LDA run on Ca3Mg2Al7 (100) [C2/m], thickness t = 13.8 Å finished: work function = 3.49 eV
LDA run on Ta4Ru5Zn (110) [P4/mmm], thickness t = 6.7 Å finished: work function = 4.70 eV
WC run on InGa4Al (100) [C2/m], thickness t = 13.5 Å finished: work function = 3.86 eV
HSE run on L12 TaCo3 (311), thickness t = 4.3 Å (remark: doubtful) finished: work function = 4.38 eV